First-principles data

[CCSD(T)//ωB97X-D3(BJ)] vapor-phase ligand metathesis of ZnCl2 with SiH(CH3)3 giving ZnHCl and SiCl(CH3)3 (remark: not checked against measurements): molar reaction enthalpy ΔrH at T = 298 K = 3.9 kJ mol⁻¹
[r2SCAN+rVV10] F-substituted OH/Si(111) (one OH atop each outermost Si, 2.6 OH per nm² replaced), 1.15 nm² supercell (remark: this method missed its lab check on level shifts): VBM of the upper half of the slab vs. vacuum = -4.98 eV, local LUMO energy in the slab's upper half (vacuum level as zero) = -3.87 eV
[transition-state theory on RPBE with PBEsol's prefactor] one adsorbed Zn atom on an Pd(111) substrate (remark: the same calculation in r2SCAN+rVV10 missed its lab check on barriers; the slab's magnetism may be an artefact): adatom hop rate per path along the easy diffusion direction at 25 °C = 3.4e+10 s⁻¹, adatom hop rate per path along the easy diffusion direction at 100 °C = 8e+10 s⁻¹
[binary-encounter-Bethe (BEB) theory on G0W0 levels//ωB97X-D3(BJ)] gaseous NH2F, name: fluoroamine (remark: not checked against measurements): electron energy at which the ionization cross section peaks = 100 eV